| Formula | Symmetry | System | Method | Remark | Result |
|---|---|---|---|---|---|
| ZrTiO4 | Cmmm | -2% biaxial strain in the (001) plane | r²SCAN | - | hole effective mass (harmonic mean over directions) 1.853 m₀ |
| SnSi$_2$O$_6$ | C2, No. 5 | +2% [001] uniaxial strain | rev-vdW-DF2 | - | hole effective mass (harmonic mean over directions) 3.032 m₀; E(ε) − E(0) 1.203 meV/atom; uniaxial stress (+ tensile, − compressive) 1.427 GPa |
| CuAlTi$_2$O$_6$ | R3, No. 146 | -0.75% (0001) biaxial strain | GGA-PBEsol | doubtful: two programs disagree under PBEsol | hole effective mass (harmonic mean over directions) 3.994 m₀ |
| W$_2$Mo$_2$S$_3$Te$_5$ | Pm, No. 6 | +1.5% strain along [100], no Poisson relaxation | PBE+D3(BJ) | - | hole effective mass (harmonic mean over directions) 1.854 m₀; E(ε) − E(0) 2.224 meV/atom; uniaxial stress (+ tensile, − compressive) 2.327 GPa |
| CdRh2O4 | Fd-3m | on the lattice of ZnRh2O4 | r²SCAN | - | hole effective mass (harmonic mean over directions) 2.291 m₀ |
| GaAl$_2$N$_3$ | P6$_3$mc, No. 186 | - | AM05 | - | hole effective mass (harmonic mean over directions) 0.811 m₀ |
| ordered W$_{0.25}$Mo$_{0.75}$Te$_2$ | Imm2, No. 44 | - | LDA | doubtful | hole effective mass (harmonic mean over directions) 1.385 m₀ |
| Cd6TeS3Se2 | Cm | - | r²SCAN | doubtful | hole effective mass (harmonic mean over directions) 0.381 m₀ |
| ordered Sn$_{0.5}$Si$_{0.5}$O$_2$ | F$\bar{4}$3m, No. 216 | - | revPBE | doubtful | hole effective mass (harmonic mean over directions) 2.221 m₀ |
| Na$_2$Zn$_2$CSe | P4mm, No. 99 | - | vdW-DF-cx | - | hole effective mass (harmonic mean over directions) 0.795 m₀ |
| CdZnSe2 | P3m1 | - | LDA | - | hole effective mass (harmonic mean over directions) 0.192 m₀ |
| ordered In$_{0.5}$Al$_{0.5}$N | P3m1, No. 156 | - | GGA-PBE | - | hole effective mass (harmonic mean over directions) 0.446 m₀ |
| orthorhombic tridymite (SiO$_2$) | C222$_1$, No. 20 | - | GGA-PBEsol | doubtful | hole effective mass (harmonic mean over directions) 2.381 m₀ |
| Mg2GeSe6S | - | sheet | GGA-PBE | - | hole effective mass (harmonic mean over directions) 0.626 m₀ |
| MgCd4ZnTe6 | Cm | +0.5% biaxial strain in the (001) plane | GGA-PBE | - | hole effective mass (harmonic mean over directions) 0.191 m₀; E(ε) − E(0) 0.267 meV/atom; mean in-plane normal stress in the tension-positive convention 0.247 GPa |
| BiBr3 | P6322 | -3% biaxial strain in the (0001) plane | LDA | - | hole effective mass (harmonic mean over directions) 3.078 m₀; E(ε) − E(0) 7.772 meV/atom; mean in-plane normal stress in the tension-positive convention -1.336 GPa |